Formula	Space group	Case	Method	Remark	Highest phonon wavenumber at q = 0 (without LO–TO splitting) [cm^-1]
D022 titanium trialuminide	-	-	PET-OMAD-S (machine-learned potential)	without LO-TO splitting	334
InGaZnO4	R3m	+2.4% biaxial strain in the (0001) plane	GGA-PBEsol	without LO-TO splitting	624